Q: What does PET-OMat-S (machine-learned potential) give for Ir₂Ge₃ (No. 15)?
A: The compression modulus is 126 GPa.

Task: estimate the HSE06 result for Mg₂MnGa₃ (No. 166).
Answer: calculated band-gap energy 0.00 eV

Task: estimate the r2SCAN result for BaAg₂TiSSe₃ (No. 8).
Answer: volume 26.5 Å³ per atom

Q: What does PET-OMat-S (machine-learned potential) give for Ni₃Au₄ (No. 139) (-1.2% axial strain in the [100] direction)?
A: The volume is 14.8 Å³ per atom.

Task: estimate the PBEsol result for MoFe₂Pt (No. 119) (remark: doubtful).
Answer: density of electronic states g(E) within roughly 0.2 eV on either side of the Fermi level 0.868 states/eV per atom, Fermi velocity averaged over the Fermi surface 3.471 10⁵ m/s, degree of spin polarisation around E_F -26.63 %, largest on-site spin moment 2.031 μ_B, MCA energy (positive for easy-axis anisotropy) -0.208 meV atom⁻¹ and magneto-crystalline anisotropy energy (MAE) per volume (positive values favour an easy axis) -2.591 MJ/m³

Task: estimate the PET-OMat-S (machine-learned potential) result for TaMnPd₆ (No. 123).
Answer: compression modulus 172 GPa

Experiment gives Kr (solid, Fm-3m) at ambient pressure a band gap of 11.7 eV (from Wannier series limit, n=2 and 3 lines, optical exciton series).
Task: estimate the rVV10 result for Kr (Im-3m) (at 1.5 GPa).
Answer: calculated band-gap energy 6.88 eV

Q: What does PET-OMAD-S (machine-learned potential) give for epsilon-CoSi?
A: The volume is 10.5 Å³ per atom.

Task: estimate the r2SCAN result for CdGeTe₂ (No. 123).
Answer: density of electronic states g(E) within roughly 0.2 eV on either side of the Fermi level 0.229 states/eV per atom and Fermi velocity averaged over the Fermi surface 4.336 10⁵ m/s

Task: estimate the r2SCAN result for YCoNi₃Sn₆ (No. 8) (-3% (001) biaxial strain).
Answer: longest Y bond length in the first coordination shell 3.784 Å and (001) out-of-plane strain 4.942 %

Q: What does r2SCAN give for TiCo₆Al₆ (No. 71)?
A: The density of electronic states g(E) within roughly 0.4 eV on either side of the Fermi level is 0.748 states/eV per atom, the degree of spin polarisation around E_F is -39.36 % and the largest on-site spin moment is 1.582 μ_B.

Q: What does SCAN give for Ta₂P (No. 140) (remark: doubtful: it includes the strain energy of another functional's geometry)?
A: The enthalpy of formation is -0.63 eV atom⁻¹.